{"compound": "Rb2Be2Si2O7", "space_group": "Pnn2", "method": "r2SCAN", "magnetic moment per atom [μB/atom]": 0.00}
{"compound": "CdSc2S4", "space_group": "Fd-3m", "system": "temperature: 300, grain: 50", "method": "Boltzmann equation in PET-MAD, on a structure that the potential relaxed and DFT didn't", "off-diagonal share of the lattice thermal conductivity at room temperature in an MLIP-based BTE calculation [%]": 4, "fractional four-phonon scattering rate Γ4/Γ_tot of heat-carrying phonons at room temperature from the Boltzmann transport equation (BTE) using an ML interatomic potential [%]": 5, "κ-weighted median phonon MFP (MLIP, BTE, 300 K) [nm]": 91.0, "κl,avg (grain size 50 nm, 300 K, MLIP-BTE) [W m-1 K-1]": 3.08}
{"compound": "CsAgO2", "space_group": "Cmcm", "method": "an independent-particle absorption spectrum (r²SCAN+rVV10, shifted to HSE06's gap)", "Δn at 589 nm": 0.703, "589 nm refractive index": 2.09, "computed optical absorption edge minus bandgap [eV]": 0.34}
{"compound": "Rb2SrBeI6", "space_group": "Pnma", "method": "r2SCAN", "magnetic moment per atom [μB/atom]": 0.00}